Simulation summary

bismuth phosphide (BiP) (R3m), (11-20) facet, slab thickness = 10.2 Å by SCAN -> valence band maximum below the vacuum level 4.7 eV
(0 0 1) ε-FeSi-type nickel monosilicide surface, slab thickness = 6.7 Å by PBE (remark: doubtful: the average over energy may be far from the value at the Fermi level itself, and can even change the other way) -> N(E) within ~0.2 eV of EF 0.374 states/eV per atom
epsilon-Cu3Sn (Pmmn), (100) surface, 8.5 Å film by PBEsol -> average distance from each atom to its closest neighbor 2.599 Å, height difference between the highest and lowest nuclei in the film 6.784 Å, minimum nearest-neighbour distance 2.554 Å
γ-lithium aluminate by PW91 -> computed direct gap Eg,dir 4.768 eV
Al2O3 (R3m), neutral Al vacancy (6-fold site), 35-atom cell by PBE -> average outward displacement of the defect's nearest neighbors 0.252 Å, largest atomic shift in the host crystal 0.269 Å
(0 1 0) Zn5S4Se surface (Cm), slab thickness = 3.8 Å by PBEsol -> average distance from each atom to its closest neighbor 2.254 Å, height difference between the highest and lowest nuclei in the film 2.687 Å, minimum nearest-neighbour distance 2.238 Å
WMoS4 (P-6m2), substitutional Bi on the Mo site (Bi_Mo), 1 in every 4 substituted by PBE+D3(BJ) (remark: doubtful) -> net magnetic moment of the simulation cell (spin only) 0.080 μB, largest local magnetic moment (spin contribution) 0.018 μB
SnGeSe2 (Pmc21) by HSE06@PBE -> computed bandgap 1.1 eV
Hf2GeSiO8 (I-4) by r²SCAN -> computed maximum gap around the Fermi energy 5.232 eV, computed HOMO-LUMO gap 5.232 eV
KSbO3 (R-3), (10-11) surface, 13.6 Å film by SevenNet-l3i5+D3(BJ) (machine-learned potential) -> surface energy per unit area 0.9 J/m²
Ni4InSb (P-6m2), (11-20) surface, 8.6 Å film by LDA (remark: doubtful: it includes the strain energy of another functional's geometry) -> surface energy per unit area 1.5 J/m²
ScGa2AlN4 (P-42m), neutral Al-on-Ga antisite, 32-atom cell, from the pure elements by PBEsol -> formation energy -1.7 eV
2H-niobium disulfide, two-dimensional structure, 1 layer thick by PBE+D3(BJ) -> N(E) within ~0.2 eV of EF 0.858 states/eV per atom
(10-10) Sc2AlN3 surface (P-3m1), slab thickness = 10.8 Å by PW91 (remark: doubtful: it includes the strain energy of another functional's geometry) -> surface energy per unit area 2.9 J/m²
(1 1 0) W2MoSi6 surface (C2/m), slab thickness = 8.5 Å by PBEsol -> vacuum work function 4.7 eV
(0 1 0) Al4P3As surface (Cm), slab thickness = 7.9 Å by PW91 -> electron affinity χ 4.2 eV